DFT results

crystal & symmetry & system & measured & functional & remark & formation energy from the elements [eV per atom] \\
\hline
Br4Cd2F2Zn & I4/mmm & - & - & PET-MAD-S 1.6 (machine-learned potential) & - & -1.4 \\
AgInSn & P3m1 & - & - & DFT-PBEsol & - & 0.0 \\
In3S5Sb3SeTe3 & - & 2D slab & - & DFT-PBEsol & - & -0.3 \\
GeSi2Sn & R3m & - & - & DFT (LDA) & doubtful: it includes the strain energy of another functional's geometry & 0.1 \\
Li2HCl & R-3m & - & - & PW91 & doubtful: it includes the strain energy of another functional's geometry & -1.1 \\
Pb3Sn2GeP6 & P31m & - & - & PBE+D3 & doubtful: it includes the strain energy of another functional's geometry & 0.1 \\
Ge2PbSi2Sn3 & Fmm2 & - & - & DFT (LDA) & - & 0.2 \\
O10TiV2W & Pmn2_1 & - & - & r2SCAN+rVV10 & - & -2.5 \\
strontium hexaboride (SrB6) & Pm-3m & - & formation enthalpy -50.4 kcal/mol (298 K) & PET-OMat-S (machine-learned potential) & - & -0.4 \\
VMoO5 & P4/n & sheet, 1 layer & - & r2SCAN+rVV10 & doubtful: it includes the strain energy of another functional's geometry & -2.2 \\
Cd4Te5Zn & Imm2 & - & - & DFT (LDA) & doubtful: it includes the strain energy of another functional's geometry & -0.2 \\
ZnZrO3 & R3c & - & - & revPBE & doubtful: it includes the strain energy of another functional's geometry & -2.5 \\
AlGa3Sb2As2 & Fmm2 & - & - & PET-OMat-S (machine-learned potential) & - & -0.2 \\
Ca3La5Sr6 & Pm & - & - & DFT-PBEsol & - & 0.1 \\
Ge7C & P3m1 & - & - & DFT-PBEsol & - & 0.4 \\
Hf2Zr2Si4Se3S & I4mm & - & - & DFT-PBE & - & -1.1 \\